First-principles data

When the reaction W-O + NH3 → W-NH2 + H-O of one molecule with one W-O bond in a-WO3 (local geometry of one site selected for a low transition state: W–O 1.94 Å, W–O–W 105°, 5 O nearest neighbours at the attacked W, 2 W at the leaving O) is calculated with r2SCAN+rVV10 (remark: this method missed its lab check on reaction energies; a learned potential made the glass; other bonds change too; its cells are open ones, with large voids; the search is unsure in glasses with a metal; counted from a lower form of the glass), the free energy of reaction (each gas at 1 bar, 25 °C) is -0.23 eV, the free energy of reaction (each gas at 1 bar, 400 °C) is 0.38 eV and the free energy of reaction (each gas at 1 bar, 900 °C) is 1.14 eV. We ran r2SCAN+rVV10 on the reaction Si-O + H2S → Si-SH + H-O of one molecule with one Si-O bond in fluorinated silicate glass (SiOF) containing 7 at.% F (Si36F8O68 cell) (attack on Si bonded to 4 O, cleaving one 1.63 Å bond to O that bridges 2 Si at 128°, site chosen for low product energy) (remark: this method missed its lab check on reaction energies; the glass is a bond-switching model) and found that its free energy of reaction (each gas at 1 bar, 25 °C) is 0.69 eV, its free energy of reaction (each gas at 1 bar, 400 °C) is 1.28 eV and its free energy of reaction (each gas at 1 bar, 900 °C) is 2.01 eV. When the reaction In-O + NH3 → In-NH2 + H-O of one molecule with one In-O bond in amorphous In2O3 (at one 2.15 Å bond picked as typical, with the attacked In bonded to 5 O, and the leaving O to 4 In at angles of 99°, 102° and 107° to the bond) is calculated with r2SCAN+rVV10 (remark: this method missed its lab check on reaction energies; a learned potential made the glass; other bonds change too; the search is unsure in glasses with a metal; the attacked bond doesn't fully break), the free energy of reaction (each gas at 1 bar, 25 °C) is 2.14 eV, the free energy of reaction (each gas at 1 bar, 400 °C) is 2.80 eV and the free energy of reaction (each gas at 1 bar, 900 °C) is 3.64 eV. We ran r2SCAN+rVV10 on the reaction Si-O + CH3OH → Si-OCH3 + H-O of one molecule with one Si-O bond in amorphous HfSiO4 (at one 1.62 Å bond picked as typical, with the attacked Si bonded to 4 O, and the leaving O to 2 Si at an angle of 133° to the bond) (remark: this method missed its lab check on reaction energies; a learned potential made the glass; other bonds change too; the search is unsure in glasses with a metal) and found that its free energy of reaction (each gas at 1 bar, 25 °C) is 1.36 eV, its free energy of reaction (each gas at 1 bar, 400 °C) is 2.11 eV and its free energy of reaction (each gas at 1 bar, 900 °C) is 3.04 eV. We ran r2SCAN+rVV10 on the reaction B-O + H2S → B-SH + H-O of one molecule with one B-O bond in BPSG (Si28B6P4O75 model, Si:B:P = 14:3:2) (one representative 1.38 Å B–O bond in a 142° B–O–P linkage, with 3 O ligands on the attacked B and 1 B and 1 P on the leaving O) (remark: this method missed its lab check on reaction energies; the glass is a bond-switching model) and found that its free energy of reaction (each gas at 1 bar, 25 °C) is 1.48 eV, its free energy of reaction (each gas at 1 bar, 400 °C) is 2.11 eV and its free energy of reaction (each gas at 1 bar, 900 °C) is 2.92 eV. When the reaction Si-O + HBr → Si-Br + H-O of one molecule with one Si-O bond in amorphous SiO2 with one OH group to six Si (modelled as Si36O75H6) (at one 1.63 Å bond picked for a low transition state, with the attacked Si bonded to 4 O, and the leaving O to 2 Si at an angle of 136° to the bond) is calculated with r2SCAN+rVV10 (remark: this method missed its lab check on reaction energies; the glass is a bond-switching model), the free energy of reaction (each gas at 1 bar, 25 °C) is 0.73 eV, the free energy of reaction (each gas at 1 bar, 400 °C) is 1.28 eV and the free energy of reaction (each gas at 1 bar, 900 °C) is 1.98 eV. When the reaction Si-O + HCl → Si-Cl + H-O of one molecule with one Si-O bond in a-Si4O5N2 (one site picked for a low-lying TS, d(Si–O) = 1.63 Å, ∠Si–O–Si = 131°, attacked Si bound to 3 O + 1 N, leaving O to 2 Si) is calculated with r2SCAN+rVV10 (remark: this method missed its lab check on reaction energies; a learned potential made the glass; the attacked bond doesn't fully break), the free energy of reaction (each gas at 1 bar, 25 °C) is 0.97 eV, the free energy of reaction (each gas at 1 bar, 400 °C) is 1.54 eV and the free energy of reaction (each gas at 1 bar, 900 °C) is 2.27 eV.